According to optB86b-vdW on r2SCAN geometries, Cu on Rh's site in RhSi (Pnma) (rich limits set by the pure elements or spontaneous vacancies, ignoring other compounds) (remark: not checked against measurements) has a Cu impurity formation energy in the Rh-rich limit, referenced to bulk Cu of 1.54 eV and a Cu impurity formation energy in the Si-rich limit, referenced to bulk Cu of -0.03 eV.
At the RPBE//r2SCAN+rVV10 level, the etch step (*O)2SiF2 + HF(g) → (*O)SiF3 + *OH (HF breaking the Si-O back bond, with a neighbouring group of the surface as the proton's relay; once the site has reacted with 1 HF) on amorphous SiO2 with a free OH density of 1.4 nm⁻² (Si center, neighbors before reaction F (1.58 Å), F (1.58 Å), O (1.59 Å) and O (1.60 Å), scission of the 1.60 Å bond, 1.45 nm² cell) (remark: not checked against measurements; one patch of a glass that a learned potential made; one site of one small amorphous model; the surface is metastable, as it has a lower form) shows an energy change on adsorption of the intact reactant (negative if bound) of 0.02 eV and an energy change on forming the product from the separated reactants at the most favourable site identified of -0.59 eV.
At the PBEsol level, the band of the N-C stretch of CH2 bonded to C and N (2 modes per cell) at the reacting site after the step Hf(NEtMe)4 → Hf(NEtMe)3* + NEtMe* on bare Ge(100), with buckled dimers (p(2×2)) (1.3 nm² cell) (remark: another conformer than in r2SCAN+rVV10; the product may have lower forms) shows an intensity-weighted harmonic frequency ΣI_iω_i/ΣI_i of 834 1/cm.
At the DD-r2SCAN level, a defect pair of the Fe interstitial and a substitutional Au dopant in diamond cubic Si (lowest-energy structure taken separately for each charge) (remark: the spin is unsure) shows a (+/0) defect level above the top of the valence band of 0.41 eV, a shift per unit pressure of the (+1/0) defect level measured from the valence band edge, ET − EV of 0 meV/GPa and a rate of change with pressure of EC − ET for the (+1/0) level of -17 meV/GPa.
According to PBEsol, rutile-phase TiO2 containing 3 V and 1 Li in place of Ti atoms per 16 formula units (lowest-energy configuration in the search, zero-stress geometry, symmetry P1, a ≤ b along the parent rutile axes) (remark: not checked against measurements) has an a of 4.595 Å, a unit-cell dimension b of 4.596 Å, a cell parameter along the c axis of 2.925 Å, a cell volume divided by the number of formula units of 30.88 Å³ and a maximum deviation from 90° of the angles between lattice vectors of 0.7 deg.
According to RPBE on r2SCAN geometries, Sc incorporated on the Ti sublattice in TiSi2 (No. 70) (remark: not checked against measurements) has a dissolution energy of Sc with elemental bulk Sc and Ti as reference states of 0.80 eV.
At the LAK on r2SCAN geometries level, the nearest metal to an H on metal at an O vacancy holding one H (charge -1; with two electrons trapped on metals) in amorphous oxide with a metal composition of In:Ga:Zn = 5:1:3 (remark: such values missed their lab check; a learned potential made the glass; most sites may ionize in a larger cell; most sites are probably less stable than at charge +1) shows a mean abs(C_Q) of ⁶⁷Zn for 10 sites with Zn as that atom of 15.1 MHz, a smallest absolute ⁶⁷Zn quadrupole coupling constant C_Q among 10 sites occupied by Zn of 9.4 MHz, a max abs(C_Q) of ⁶⁷Zn over 10 sites where the atom is Zn of 21.1 MHz, a standard deviation (1σ) of the magnitude of the ⁶⁷Zn quadrupolar coupling constant C_Q over 10 Zn sites of 4.2 MHz, a ⁶⁷Zn quadrupole coupling constant magnitude C_Q averaged over the 7 sites where the ⁶⁷Zn bonds to 3 O and 1 H of 16.0 MHz and a ⁶⁷Zn quadrupole coupling constant magnitude C_Q averaged over the 3 sites where the ⁶⁷Zn bonds to 4 O and 1 H of 12.9 MHz.
At the r2SCAN level, an O atom (neighbours Zn at 1.96 Å (which has 4 O), Ga at 1.97 Å (5 O), Ga at 1.97 Å (5 O); 2.56 Å from the defect) at an O vacancy holding one H (charge +1; as H on metal; the missing O was bonded to 1 In and 2 Zn; nearest metals Zn at 1.9 Å, In at 1.9 Å, Zn at 1.9 Å, Ga at 3.5 Å and Ga at 3.7 Å) in amorphous oxide with a metal composition of In:Ga:Zn = 1:2:1 (remark: such values missed their lab check; a learned potential made the glass; includes a lasting rearrangement of the glass) shows a C_Q(¹⁷O) of 5.34 MHz and a quadrupole asymmetry parameter η of 0.42.